At the ωB97M-V/SMD//B3LYP-D4 level, the aqueous cleavage of the Ge-Ge bond of Ge(GeH3)(OH)2-GeH3 (a cluster model of germanium) by HF with HCl (3 additional explicit water molecules, 1 M preassociated etchant, associative pathway) (remark: this method missed its lab check; the change with temperature is unreliable; ωB97M-V's barriers for Ge and SiGe are far above those from measured etch rates) shows a Gibbs energy barrier at 80 °C (largest rise from the reactants or any minimum reached first) of 147.4 kJ/mol and a log10 of the Eyring rate per bond in s⁻¹ (80 °C, 1 mol/L of preassociated etchant) of -8.9. At the r2SCAN molecular dynamics level, one impact of a neutral 5 eV F atom on clean Ru(0001) surface (normal incidence, aimed 0.1 Å from the topmost Ru atom, impact parameters 0.10 Å to top-layer Ru and 1.48 Å to Ru lying 2.0 Å below the top, slab temperature 0 K, depth measured from the topmost host atom (negative above it)) (remark: the total energy wasn't well conserved; one trajectory, not a mean) shows a gain in potential energy (at 1.1 fs) of -2.01 eV, a gain in potential energy (at 8.3 fs) of -3.43 eV, a gain in potential energy (at 15 fs) of -3.11 eV, a gain in potential energy (at 20.7 fs) of 3.74 eV, a gain in potential energy (at 27.4 fs) of -3.73 eV and a gain in potential energy (at 36.7 fs) of -1.21 eV. At the r2SCAN + one-dimensional multiphonon theory with HSE06 coupling level, a Re interstitial defect in elemental silicon (spin magnetic moments of 0 and 1 μB in charge states +1 and 0, respectively) (remark: from an extrapolated curve; other routes probably dominate; such values missed their lab check badly, and real capture can be far faster) shows a direct multiphonon capture cross-section at 300 K (electron capture at charge +1) of 8.7e-20 cm². At the r2SCAN ΔSCF level, an O atom (neighbours Ga at 1.90 Å (which has 4 O), Zn at 1.94 Å (4 O), Zn at 1.98 Å (3 O), Zn at 2.05 Å (3 O); 3.17 Å from the defect) at an O vacancy (charge 0; the missing O was bonded to 4 Zn; nearest metals Zn at 1.5 Å, Zn at 1.8 Å, Zn at 1.9 Å, Zn at 3.2 Å and Zn at 3.3 Å) in amorphous In-Ga-Zn oxide (In:Ga:Zn = 1:1:4) (remark: not checked against measurements; a learned potential made the glass) shows a core-level O 1s binding-energy shift (relative to its element's mean in the defect-free film) of 0.44 eV.